Formula  System  Theory  Remark  Result
Zr-O bond breaking by H2O2(aq), without O-O scission, in ZrO2 modeled as a Zr(OH)2F-OZr(OH)3 cluster  3 further explicit waters, etchant at 1 mol/L, a path on which the metal first binds the new group  ωB97M-V/C-PCM//B3LYP-D4  this method missed its lab check; a lower path may exist; the metal has fewer neighbors than in many solids, so may react far more easily than its film; the metal may hold too few waters; ωB97M-V's barriers on metals are below measured ones; forms with a further bridge, which can be much lower, were left out  Gibbs free energy of activation ΔG‡ at 25 °C for the greatest climb from the reactants or any previously reached minimum (whether or not on the path) 120.2 kJ mol⁻¹; log10 of the Eyring rate constant per bond (s⁻¹) at 25 °C and 1 M etchant -8.3
neutral hydrolysis of the P–O bond in PO(OH)2-OPO(OH)2 (a cluster model of phosphosilicate glass) in aqueous solution  3 further explicit waters, in pure water, direct path with no adduct  r2SCAN-D4/SMD//B3LYP-D4  this method missed its lab check  Gibbs free energy barrier at 25 °C (largest rise from the reactants or any preceding minimum) 102.8 kJ mol⁻¹; lg(k/s⁻¹) per bond from Eyring theory in pure H2O at 25 °C -5.2
aqueous-phase Si–H scission by OH⁻ in the SiH(SiH3)2-H cluster model of Si  2 further explicit waters, etchant at 1 mol/L, associative path  r2SCAN-D4/SMD//B3LYP-D4  this method missed its lab check; rough, as its top isn't a saddle  Gibbs free energy barrier at 25 °C (largest rise from the reactants or any preceding minimum) 58.2 kJ mol⁻¹; log10 of the Eyring rate constant per bond (s⁻¹) at 25 °C and 1 M etchant 2.6
reaction Si(SiH3)2(OH)-SiH3 + HF2⁻ (Si-Si cleavage, aqueous, Si cluster model)  3 further explicit waters, etchant at 1 mol/L, an alternative to the lowest path found, associative path  PBE0-D3(BJ)/SMD//B3LYP-D4  this method missed its lab check  Gibbs free energy barrier at 25 °C (largest rise from the reactants or any preceding minimum) 85.4 kJ mol⁻¹
the aqueous cleavage of the Si-H bond of SiH(SiH3)2-H (a cluster model of silicon) by water  no further explicit waters, etchant at 1 mol/L, direct path with no adduct  r2SCAN-D4/SMD//B3LYP-D4  this method missed its lab check  Gibbs free energy barrier at 25 °C (largest rise from the reactants or any preceding minimum) 167.6 kJ mol⁻¹; lg(k/s⁻¹) per bond from Eyring theory in pure H2O at 25 °C -16.6
aqueous Si-O scission with F⁻ as the etching species (Si(OH)3-OSi(OH)3 cluster for SiO2)  2 further explicit waters, etchant at 1 mol/L, associative path  ωB97M-V/SMD//B3LYP-D4  this method missed its lab check  Gibbs free energy barrier at 25 °C (largest rise from the reactants or any preceding minimum) 55.5 kJ mol⁻¹; log10 of the Eyring rate constant per bond (s⁻¹) at 25 °C and 1 M etchant 3.1; per-bond log_10(k_TST/L mol⁻¹ s⁻¹) at 25 °C in the dilute limit 6.6
Si-O hydrolysis aided by H2NCH2CH2NH2 (aqueous, SiO2 modeled as the cluster Si(OH)2F-OSiH3)  3 further explicit waters, etchant at 1 mol/L, associative path  r2SCAN-D4/SMD//B3LYP-D4  this method missed its lab check  Gibbs free energy barrier at 25 °C (largest rise from the reactants or any preceding minimum) 40.9 kJ mol⁻¹; log10 of the Eyring rate constant per bond (s⁻¹) at 25 °C and 1 M etchant 5.6
reaction of HF2⁻(aq) with the low-k SiOCH model cluster Si(OH)2F-CH3 that cleaves the Si–C bond  3 further explicit waters, etchant at 1 mol/L, an alternative to the lowest path found, associative path  ωB97M-V/C-PCM//B3LYP-D4  this method missed its lab check  Gibbs free energy barrier at 25 °C (largest rise from the reactants or any preceding minimum) 149.1 kJ mol⁻¹